Relaxed structures from a DFT study of these cases:
- interstitial H in Ni2Al3 (P-3m1)
- off-center H on Al's site in Ni2Al3 (P-3m1)
- off-center H on Ni's site in Ni2Al3 (P-3m1)

They can include metastable forms and reference structures, such as a clean host or a free molecule. Learned potentials proposed many of the starting structures, and made any amorphous part.

A periodic cell (Al107HNi72), relaxed in r2SCAN:
180
Lattice="0 0 14.5981 0 13.878 4.866 -12.0187 6.939 -4.866" pbc="T T T"
Al -10.107 8.148 -3.107
Al -10.009 5.801 -1.715
Ni -8.011 4.626 -0.711
Ni -4.011 4.629 -0.716
Ni -9.956 8.061 -0.685
Ni -6.009 8.094 -0.711
Ni -8.018 11.561 -0.71
Ni -10.017 15.035 -0.712
Al -10.057 10.384 -0.106
Al -6.005 3.466 0.004
Al -8.001 6.932 0.025
Al -4.001 6.937 0.004
Al -6.015 10.408 -0.001
Al -8.016 13.874 -0.002
Al -10.015 17.351 0.002
Ni -3.988 2.315 0.713
Ni -6.002 5.778 0.713
Ni -8.016 9.258 0.713
Ni -10.012 12.715 0.714
Al -3.997 4.621 1.713
Al -10.029 8.104 1.706
Al -6.008 8.098 1.712
Al -2.005 8.091 1.712
Al -8.026 11.557 1.707
Al -4.009 11.566 1.711
Al -10.013 15.034 1.712
Al -6.01 15.031 1.71
Al -8.017 18.505 1.712
Al -1.908 1.211 1.758
Al 0 4.516 1.758
H -0.166 2.409 2.124
Al -10.015 5.785 3.153
Al -6.005 5.78 3.154
Al -1.982 5.778 3.151
Al -8.014 9.25 3.153
Al -4.004 9.253 3.155
Al -10.017 12.722 3.153
Al -6.012 12.72 3.154
Al -8.011 16.193 3.156
Ni -4.001 4.623 4.156
Ni 0 4.697 4.185
Ni -10.017 8.097 4.152
Ni -6.007 8.096 4.154
Ni -2.002 8.096 4.154
Ni -8.013 11.564 4.156
Ni -4.007 11.567 4.156
Ni 0 11.562 4.152
Ni -10.014 15.037 4.154
Ni -6.008 15.033 4.156
Ni -2.005 15.033 4.161
Al 0 0.048 4.76
Al -1.963 3.446 4.767
Al -6.004 3.469 4.865
Al -8.011 6.938 4.862
Al -4.003 6.935 4.865
Al 0 6.953 4.892
Al -10.016 10.409 4.865
Al -6.009 10.409 4.867
Al -2.004 10.413 4.869
Al -8.012 13.878 4.868
Al -3.999 13.882 4.885
Al -10.017 17.353 4.865
Ni -4.003 2.319 5.58
Ni 0 2.313 5.55
Ni -10.015 5.783 5.577
Ni -6.009 5.782 5.577
Ni -2.007 5.777 5.58
Ni -8.012 9.251 5.577
Ni -4.006 9.251 5.578
Ni 0 9.261 5.579
Ni -10.016 12.723 5.576
Ni -6.007 12.723 5.578
Ni -1.994 12.733 5.58
Ni -8.013 16.192 5.578
Ni -10.023 19.66 5.579
Al -1.989 1.164 6.574
Al -8.01 4.628 6.577
Al -3.994 4.619 6.573
Al 0.001 4.61 6.574
Al -10.01 8.092 6.575
Al -6.01 8.093 6.577
Al -2.006 8.096 6.578
Al -8.013 11.565 6.578
Al -4.002 11.565 6.578
Al 0 11.573 6.581
Al -10.018 15.036 6.577
Al -6.006 15.038 6.578
Al -8.014 18.502 6.578
Al -4.005 2.311 8.019
Al 0 2.313 8.008
Al -10.01 5.783 8.022
Al -6.007 5.781 8.02
Al -2.001 5.782 8.019
Al -8.01 9.247 8.022
Al -4.008 9.253 8.021
Al 0 9.257 8.02
Al -10.018 12.727 8.021
Al -6.009 12.722 8.021
Al -2.01 12.741 8.017
Al -8.012 16.189 8.021
Al -3.991 16.175 8.017
Ni -2.001 1.157 9.018
Ni -8.012 4.629 9.022
Ni -4.006 4.626 9.022
Ni 0 4.624 9.018
Ni -10.019 8.098 9.031
Ni -6.011 8.094 9.022
Ni -2.005 8.098 9.02
Ni -8.01 11.566 9.018
Ni -4.007 11.566 9.021
Ni 0 11.572 9.022
Ni -10.018 15.034 9.022
Ni -6.009 15.034 9.021
Ni -8.011 18.502 9.02
Ni -2.064 14.999 9.051
Al 0 0 9.731
Al -6.01 3.47 9.733
Al -2.003 3.47 9.731
Al -4.007 6.939 9.733
Al 0 6.941 9.728
Al -10.008 10.414 9.698
Al -6.012 10.406 9.734
Al -2.001 10.414 9.73
Al -8.017 13.876 9.735
Al -10.016 17.347 9.734
Al -8.021 6.944 9.753
Al -4.018 13.871 9.758
Ni 0 2.313 10.435
Ni -10.024 5.791 10.445
Ni -6.012 5.784 10.443
Ni -2.003 5.784 10.442
Ni -8.025 9.255 10.445
Ni -4.006 9.252 10.444
Ni 0 9.253 10.443
Ni -10.021 12.708 10.446
Ni -6.017 12.717 10.445
Ni -1.996 12.721 10.446
Ni -8.012 16.191 10.444
Al -4.006 4.626 11.443
Al 0 4.634 11.441
Al -6.012 8.099 11.444
Al -2.001 8.098 11.442
Al -8.019 11.561 11.447
Al -4.005 11.562 11.444
Al 0 11.58 11.439
Al -10.014 15.031 11.444
Al -6.011 15.037 11.444
Al -0.001 2.314 12.849
Al -6.01 5.783 12.886
Al -2.001 5.791 12.886
Al -8.025 9.237 12.883
Al -4.007 9.249 12.888
Al 0 9.255 12.887
Al -10.036 12.718 12.883
Al -6.013 12.719 12.886
Al -2.004 12.723 12.885
Al -8.015 16.192 12.887
Ni 0 4.628 13.894
Ni -2.001 8.095 13.888
Ni -4.007 11.562 13.886
Ni 0 11.566 13.888
Ni -6.012 15.035 13.886
Al -2.014 3.476 14.542
Al 0 6.931 14.617
Al -2.003 10.408 14.6
Al -4.008 13.877 14.594
Ni 0 2.313 15.234
Ni -1.996 5.766 15.311
Ni 0 9.25 15.31
Ni -4.007 9.252 15.31
Ni -6.01 12.721 15.309
Ni -2.004 12.721 15.308
Ni -8.013 16.19 15.31
Ni -4.008 16.19 15.308
Al 0 11.565 16.31
Al -2.01 15.031 16.307
Al 0 9.252 17.753
Al -2.009 12.721 17.753
Al -4.013 16.185 17.752
Al -0.001 13.869 19.43
